When the AlGaN (Al fraction 0.1875)–GaN heterointerface on Al0.8125Ga0.1875N(0001) is calculated with HSE06+SOC, the electron barrier from the first layer into the second is -0.219 eV, the calculated first layer's gap is 3.68 eV and the calculated second layer's gap is 3.31 eV. We ran r2SCAN+rVV10 on orthorhombic PtO2(100)/tetragonal InGaP2(112) [zincblende (110)] and found that its work of separation is 2.78 J/m², its shortest distance across is 1.61 Å and its interface dipole is 1.87 eV. When cubic SrS(100)/hexagonal MoTe2(0001) is calculated with r2SCAN+rVV10, the work of separation is 0.354 J/m², the shortest distance across is 3.75 Å and the interface dipole is -0.285 eV. When orthorhombic Ca2Sn(001) on a rhombohedral Al2O3(11-23) substrate, fit 2 is calculated with r2SCAN+rVV10 with HSE06 band edges, the valence offset (film less substrate) is 5.34 eV and the conduction offset (film less substrate) is -2.48 eV. When PdS2 on SnSe is calculated with r2SCAN+rVV10 with HSE06 band edges, the electron barrier from the lower sheet into the upper is -0.647 eV. We ran r2SCAN+rVV10 with HSE06 band edges on cubic CdS(110) on a vacancy-ordered double perovskite Cs2ZrCl6(110) substrate and found that its valence offset (film less substrate) is 1.82 eV and its conduction offset (film less substrate) is -0.991 eV. When a fcc Cu(100)/rosiaite-type PbSb2O6(11-20) stack is calculated with r2SCAN+rVV10 with HSE06 band edges (remark: this method failed a lab check: a barrier's change between two metals on one substrate), the electron barrier is 1.38 eV and the hole barrier is 1.83 eV. We ran r2SCAN+rVV10 on monoclinic TaSb2(001)/fcc Au(111) and found that its work of separation is 2.56 J/m², its shortest distance across is 2.68 Å and its contact potential is -1.44 eV. We ran r2SCAN+rVV10 on 1L Sb2Te3 contacted by Ta(110) (remark: the sheet didn't stay whole) and found that its unrelaxed work of separation is 3.82 J/m², its spacing is 2.20 Å, its work function of the contact is 4.90 eV and its change of vacuum level on adding the sheet is -0.460 eV. We ran r2SCAN+rVV10 on WC-type ZrTe(10-10)/cubic TiN(100) and found that its work of separation is 0.706 J/m², its shortest distance across is 3.13 Å and its contact potential is 1.74 eV. We ran r2SCAN+rVV10 with HSE06 band edges on tetragonal AlInP2(100) [zincblende (110)] on a monoclinic Nb2O5(100) substrate and found that its valence offset (film less substrate) is 2.74 eV and its conduction offset (film less substrate) is 0.820 eV. We ran r2SCAN+rVV10 on orthorhombic Ca3GeO(110)/hexagonal WSe2(0001) and found that its work of separation is 0.555 J/m², its shortest distance across is 3.07 Å and its interface dipole is -1.18 eV.